DFT results

Calculations on (100) cleavage with Te replacing Cu atoms at the fracture plane in Cu [Fm-3m, No. 225] (1 Te per 4 primitive in-plane unit cells (planar density 3.92 × 10¹⁴ cm⁻²), electrically neutral cell, fracture plane between layers initially 1.79 Å apart) with r²SCAN+rVV10 on r²SCAN geometries (remark: not checked against measurements) yield a change in rigid work of separation per Te atom relative to the pure crystal of -1.86 eV, a σ_max of the rigid traction–separation curve (estimated at the r²SCAN peak position) of 17.4 GPa and a relative shift of the maximum traction from the pure-crystal value, estimated at the opening of maximum traction in r2SCAN of -30.9 %.